According to LDA, orthorhombic Ca$_2$Y$_4$Ag$_3$ (space group #38) has a density of states N(E) averaged over approximately E$_F$ ± 0.4 eV of 1.008 states/eV per atom. At the HSE12 level, the (010) surface plane of orthorhombic BaMgF$_4$ (barium magnesium tetrafluoride) (space group #36) (14.6 Å thick film) (remark: doubtful: it includes the strain energy of another functional's geometry) shows a surface formation energy of 0.32 J m⁻². At the TPSS level, a Zn dopant on a Ni site (6-fold site) in cubic Ti$_4$Ni$_7$Ge$_6$ (space group #229) (substitution level 1/14) (remark: doubtful: it includes the strain energy of another functional's geometry) shows a ΔE$_{sub}$ of 1.75 eV. At the HSE level, a Pt dopant on a Ru site in trigonal SrRu$_2$O$_6$ (space group #162) (substitution level 1/6) shows a calculated gap between the highest occupied and lowest unoccupied levels of 0.000 eV. At the r²SCAN-L level, a neutral Si vacancy defect (site 2 of 2) in rhombohedral ordered Sn$_{0.375}$Ge$_{0.375}$Si$_{0.25}$ (space group #160) (supercell size: 32 atoms) (remark: doubtful: a label or description may not fit the structure that was computed) shows a density of states N(E) averaged over approximately E$_F$ ± 0.4 eV of 0.235 states/eV per atom. At the rev-vdW-DF2 level, a Ge dopant on a C site in alpha-ditantalum carbide (substitution level 1/9) shows a density of states N(E) averaged over approximately E$_F$ ± 0.4 eV of 0.347 states/eV per atom. At the HSE level, tetragonal ScZr$_4$Cu (space group #123) (remark: doubtful: it includes the strain energy of another functional's geometry) shows an E$_{form}$ of -0.01 eV per atom. At the r²SCAN level, Sr6IrRhC6P4N2 (space group Pm) (remark: doubtful: the gap is so narrow that the bands may be inverted) shows an electron effective mass m* of 1.62 mₑ. According to HSE, neutral Te on the Cd site (site 3 of 3) in monoclinic PbCd$_3$Se$_2$Te$_2$ (space group #6) (supercell size: 32 atoms) has a calculated widest DOS gap near the Fermi level E$_F$ of 1.505 eV and a calculated gap between the highest occupied and lowest unoccupied levels of 1.505 eV. At the r²SCAN level, the (100) surface plane of tetragonal HfGe$_2$BiO$_8$ (space group #119) (10.2 Å thick film) shows a surface formation energy of 0.79 J m⁻². At the r²SCAN level, Rb substituting for Ba in Ba2IrO4 (space group I4/mmm) (1 in 10) shows a density of states N(E) averaged over approximately E$_F$ ± 0.4 eV of 0.488 states/eV per atom. At the HSE level, Y2SiSe (space group I41/amd) shows a calculated electronic band gap of 0.00 eV.